DFT results

α-quartz silica (P3221, no. 154), magnesium–carbon complex (Mg(Si)–C(O)), charge 0, C1 symmetry, local vibrational mode: the only one, mainly a stretch of O-C by PBEsol at r2SCAN's lattice (remark: its lab check passed, but had no case like this; the ground state's spin is unsure; may lie within the host's longitudinal optical band) => ω_harm 1322 cm⁻¹
diamond cubic silicon, platinum–carbon complex (Pt(Si)–C(Si)), charge -1, Cs but nearly C3v symmetry, local vibrational mode: the highest of 2 by RPBE at r2SCAN's lattice => harmonic vibrational frequency (64-site supercell, single k-point) 665 cm⁻¹
HfSiO4 (I41/amd), interstitial H next to interstitial H, charge -2, C2 symmetry, local vibrational mode: the 2nd highest of 4, shared by the defect's H and H by RPBE at r2SCAN's lattice => ω_harm 1993 cm⁻¹
IGZO (P2/m, no. 10), hydrogen–vacancy complex (H(i)–V(Ga)), Ga and Zn ordered in rows, charge -2, Cs symmetry, local vibrational mode: the 3rd highest of 3, a bend or wag of H across its bond to O by HSE06 at r2SCAN's lattice => ω_harm 831 cm⁻¹